Sr4GaSi3 (space group Pmm2), Al substituting for Si (site 1 of 3), 1 in 12 by DFT-HSE06 (remark: doubtful: it includes the strain energy of another functional's geometry) -> energy of substitution 0.35 eV
IrCuAl2 (space group Fm-3m), Pb_{Al}, site fraction 1/16 by DFT-PBEsol (remark: doubtful) -> energy of substitution 3.24 eV
YbAgBi (space group P63mc), As substituting for Bi, 1 in 12 by MACE-MPA-0 (machine-learned potential) -> energy of substitution -0.43 eV
Sn5Ge5Si2 (space group P3m1), Sb_{Ge} (site 1 of 5), site fraction 1/15 by DFT-PBEsol (remark: doubtful) -> energy of substitution 0.45 eV
AgAl4 (space group I4/mmm), Pd_{Ag}, site fraction 1/5 by PET-OMAD-S (machine-learned potential) -> energy of substitution -1.46 eV
Ni6AuIn4Bi (space group P-6m2), Pb_{In} (site 2 of 3), site fraction 1/12 by PET-OMat-S (machine-learned potential) -> energy of substitution 0.48 eV
Ti4AuAsN2 (space group P-6m2), P_{As}, site fraction 1/4 by r2SCAN+SOC -> energy of substitution -0.54 eV
alpha-magnesium nitride, Be_{Mg}, site fraction 1/24 by DFT-HSE06 (remark: doubtful: it includes the strain energy of another functional's geometry) -> energy of substitution 0.52 eV
AlB2-type MgB2 (space group P6/mmm), Zr substituting for Mg, 1 in 24 by rev-vdW-DF2 (remark: doubtful: it includes the strain energy of another functional's geometry) -> energy of substitution -2.51 eV
RbGeFBr2 (space group P2_1/m), Bi_{Ge}, site fraction 1/6 by MACE-MPA-0 (machine-learned potential) -> energy of substitution 0.53 eV
In2Ga4As5Sb (space group Pm), Sn substituting for Ga (site 1 of 4), 1 in 8 by PET-OMat-S (machine-learned potential) -> energy of substitution 0.59 eV
V2CoGa (space group P4/mmm), Ru_{Co}, site fraction 1/8 by r2SCAN+rVV10 (remark: doubtful: it includes the strain energy of another functional's geometry) -> energy of substitution -1.88 eV
Ni2ZrGe2 (space group I4/mmm), Zn_{Ge}, site fraction 1/10 by DFT-r2SCAN -> energy of substitution 0.91 eV
Sr2PdNi3Ge4 (space group C222), Al substituting for Ge (site 1 of 3), 1 in 12 by DFT-HSE06 -> energy of substitution 0.03 eV
InGaAlSb3 (space group P3m1), Ge_{In} (site 1 of 2), site fraction 1/6 by DFT-PBEsol (remark: doubtful) -> energy of substitution 0.64 eV
L21 CrCo2Ga, Si_{Ga}, site fraction 1/8 by BEEF-vdW -> energy of substitution -0.98 eV